First-principles data

r2SCAN run on Re impurity at the coincidence interface of (110)-oriented Mo and (0001)-oriented Ti, 1.05 nm² of interface per solute atom, supercell with 15:14 surface cells, rotation angle 0.4°, in-plane strains in Ti of 1.4% and -0.6% (remark: this method missed its lab check; an idealized interface, with no sites tried inside the Ti; the partner has distorted; a lower, rearranged form isn't counted; may depend strongly on the coverage; the host has moments that may be an artifact) finished: Rice-Wang change in the work of separation per solute atom (negative if embrittling) (solute on the Ti fracture surface) = 2.29 eV, change in the work of separation per area (solute on the Ti fracture surface) = 0.35 J/m²
PBEsol run on W at the Rh(111)/β-Si₃N₄(0001) coincidence interface, 1.56 nm² of interface per solute atom, surface cell ratio 25:3, relative rotation 30°, residual Si₃N₄ strain 2% / 2% (remark: the same calculation in r2SCAN missed its lab check; an idealized interface, with no sites tried inside the Si3N4; the fracture surfaces are metastable; includes a transfer of charge that parted faces wouldn't have) finished: Rice-Wang change in the work of separation per solute atom (negative if embrittling) (solute on the Si3N4 fracture surface) = 3.16 eV
PBEsol run on Rh-segregated Mo(001)/TiN(001) coincidence interface, 0.79 nm² of interface per solute atom, surface cell ratio 8:9, relative rotation 45°, residual TiN strain -0.7% / -0.7% (remark: the same calculation in r2SCAN missed its lab check; an idealized interface, with no sites tried inside the TiN) finished: Rice-Wang change in the work of separation per solute atom (negative if embrittling) (solute on the TiN fracture surface) = 4.09 eV
RPBE run on substitutional P_Ti at the coincidence-site interface of C54-structure TiSi₂(001) with the (0001) surface of Ru, 0.79 nm² of interface per impurity atom, 1:3 surface cell coincidence, in-plane misorientation 29.9°, Ru slab strained by 2% and 1.4%, a axis shortest and c axis longest (remark: the same calculation in r2SCAN missed its lab check; an idealized interface, with no sites tried inside the Ru; the conductor would break within itself first) finished: Rice-Wang change in the work of separation per solute atom (negative if embrittling) (solute on the TiSi2 fracture surface) = -1.57 eV
r2SCAN run on interstitial N at the coincidence interface of C54 TiSi2(001) with Si-terminated 3C-SiC(111), a single solute atom per 0.59 nm², 3:7 in-plane cell ratio, misoriented by 10.7°, SiC strained 1.6%/1%, shortest axis taken as a and longest as c (remark: this method missed its lab check; an idealized interface, with no sites tried inside the SiC; may depend strongly on the coverage) finished: Rice-Wang change in the work of separation per solute atom (negative if embrittling) (solute on the TiSi2 fracture surface) = 0.20 eV, change in the work of separation per area (solute on the TiSi2 fracture surface) = 0.05 J/m²
r2SCAN run on S substituting for Ni at the coincidence interface of Si-terminated NiSi2(111) with O-terminated α-quartz SiO2(0001), 0.88 nm² of interface per solute atom, surface cell ratio 7:4, relative rotation 19.1°, residual SiO₂ strain 2.4% / 2.4% (remark: this method missed its lab check; an idealized interface, with no sites tried inside the SiO2; the partner has distorted; may depend strongly on the coverage; the conductor would break within itself first; the bare oxygen-rich face may have a lower form) finished: Rice-Wang change in the work of separation per solute atom (negative if embrittling) (solute on the NiSi2 fracture surface) = -0.85 eV, change in the work of separation per area (solute on the NiSi2 fracture surface) = -0.15 J/m²
RPBE run on Hf at the Σ11 (113)[1-10] symmetric tilt grain boundary in fcc Ir, one solute atom per 0.86 nm² (remark: only its sign in r2SCAN was checked against measurements) finished: Rice-Wang change in the work of separation per solute atom (negative if embrittling) (solute at its most stable site on either fracture surface) = 0.01 eV
r2SCAN run on Co occupying Si sites at the coincidence-lattice interface of tetragonal MoSi₂(110) against Ti-terminated TiN(111), 0.71 nm² of interface per solute atom, surface cell ratio 4:9, relative rotation 0.1°, residual TiN strain 0.9% / 0.6% (remark: this method missed its lab check; an idealized interface, with no sites tried inside the TiN; the conductor would break within itself first) finished: Rice-Wang change in the work of separation per solute atom (negative if embrittling) (solute on the MoSi2 fracture surface) = -0.62 eV, change in the work of separation per area (solute on the MoSi2 fracture surface) = -0.14 J/m²
PBEsol run on S substituting for Si at the coincidence interface of C54 TiSi₂(001) with N-terminated wurtzite AlN(0001̄), a single solute atom per 0.79 nm², 4:9 in-plane cell ratio, misoriented by 0.1°, AlN strained 2.5%/1.9%, shortest axis taken as a and longest as c (remark: the same calculation in r2SCAN missed its lab check; an idealized interface, with no sites tried inside the AlN; may depend strongly on the coverage; the conductor would break within itself first; the fracture surfaces are metastable) finished: Rice-Wang change in the work of separation per solute atom (negative if embrittling) (solute on the TiSi2 fracture surface) = -1.61 eV
r2SCAN run on Sb at the Σ13 (320)[001] symmetric tilt grain boundary in fcc Cu, one solute atom per 0.69 nm² (remark: only its sign was checked against measurements) finished: Rice-Wang change in the work of separation per solute atom (negative if embrittling) (solute left where the cleavage finds it) = -1.06 eV, change in the work of separation per area (solute left where the cleavage finds it) = -0.25 J/m²
r2SCAN run on tetragonal MoSi₂(110) ∥ Ru(0001) coincidence interface with S on an Si site, 1.24 nm² of interface per solute atom, supercell with 7:19 surface cells, rotation angle 4.2°, in-plane strains in Ru of 1.6% and 1.3% (remark: this method missed its lab check; an idealized interface, with no sites tried inside the Ru; the conductor would break within itself first) finished: Rice-Wang change in the work of separation per solute atom (negative if embrittling) (solute on the Ru fracture surface) = -2.14 eV, change in the work of separation per area (solute on the Ru fracture surface) = -0.28 J/m²
RPBE run on Cu substitution for Ta at the (112̄2) TB in WC-type TaN, areal solute density 1/0.84 nm⁻² (remark: not checked against measurements) finished: Rice-Wang change in the work of separation per solute atom (negative if embrittling) (solute at its most stable site on either fracture surface) = -0.83 eV